r2SCAN run on HfAg2GeO5 [Pnma] finished: theoretical electronic band gap = 0.9 eV
r2SCAN run on Y2Si5 [C2/m] finished: theoretical electronic band gap = 0.0 eV